Calculated properties

SiC (space group #65), sheared by +4.5% between the [010] and [100] axes
functional: PBEsol+D3
energy relative to the unstrained structure: 0.985 meV/atom
τ: 0.519 GPa

BaMg2As2 (space group Fddd)
functional: PET-OMAD-S (machine-learned potential)
energy per atom referenced to the I4/mmm structure: 48.04 meV/atom

HfSn$_{2}$SiO$_{8}$ (space group #119)
functional: PBEsol
electron effective mass m*: 0.31 m_0

In$_{5}$N$_{2}$PAs$_{2}$ (space group #160), biaxially strained by +2.4% in the (0001) plane
functional: r2SCAN
remark: without LO-TO splitting
highest phonon wavenumber at q = 0 (without LO–TO splitting): 525 1/cm

Cs$_{2}$VI$_{3}$F (space group #71), under uniaxial strain of +3% in the [010] direction
functional: MS1
net magnetic moment μ: 0.43 Bohr magnetons per atom

SrPbWMoO$_{8}$ (space group #82), keeping the BaSrWMoO$_{8}$ lattice
functional: PBEsol
frequency of the lowest Γ-point optical mode (negative values denote imaginary frequencies): 44.44 1/cm

FrBiBr$_{6}$ (space group #148)
functional: r2SCAN
average nearest-neighbor distance: 2.838 Å
lattice parameter along the a axis: 10.45 Å
unit-cell parameter c: 9.516 Å
first-shell ⟨d⟩ at the Br site: 2.693 Å

Li$_{2}$RaSiS$_{4}$ (space group #121)
functional: r2SCAN
remark: without LO-TO splitting
highest phonon wavenumber at q = 0 (without LO–TO splitting): 507 1/cm